DFT results

Sulfur at the oxygen position (S_O) in a-W25O75 (mean over sites) was studied in hybrid DFT (HSE06) (remark: this method missed its lab check; a learned potential made the glass), where its vertical level above valence band (charge +1 to +2) equals 0.36 eV, its vertical level below conduction band (charge +1 to +2) equals 3.41 eV, its vertical level above valence band (charge +1 to 0) equals 3.02 eV, its vertical level below conduction band (charge +1 to 0) equals 0.79 eV, its vertical level above valence band (charge 0 to +1) equals 0.33 eV and its vertical level below conduction band (charge 0 to +1) equals 3.44 eV. Carbon at the oxygen position (C_O) in a-Hf33.33O66.67 (mean over sites) was studied in hybrid DFT (HSE06) (remark: this method missed its lab check; a learned potential made the glass), where its vertical level above valence band (charge -1 to 0) equals 1.41 eV, its vertical level below conduction band (charge -1 to 0) equals 4.21 eV, its vertical level above valence band (charge -1 to -2) equals 4.28 eV, its vertical level below conduction band (charge -1 to -2) equals 1.34 eV, its vertical level above valence band (charge -2 to -1) equals 2.17 eV and its vertical level below conduction band (charge -2 to -1) equals 3.44 eV. Within hybrid DFT (HSE06), V_Zn in non-crystalline InGaZnO (atomic ratio In:Ga:Zn:O = 14.3:14.3:14.3:57.1) (site-averaged) (remark: this method missed its lab check; a learned potential made the glass; often inside a band) is found to have a vertical level above valence band (charge -1 to -2) of 2.78 eV and a vertical level below conduction band (charge -1 to -2) of -0.05 eV. Within hybrid DFT (HSE06), iron at the tantalum position (Fe_Ta) in a-Ta28.57O71.43 (mean over sites) (remark: this method missed its lab check; a learned potential made the glass) is found to have a vertical level above valence band (charge 0 to -1) of 3.09 eV, a vertical level below conduction band (charge 0 to -1) of 1.80 eV, a vertical level above valence band (charge -1 to -2) of 3.16 eV, a vertical level below conduction band (charge -1 to -2) of 1.72 eV, a vertical level above valence band (charge -2 to -1) of 0.48 eV and a vertical level below conduction band (charge -2 to -1) of 4.41 eV.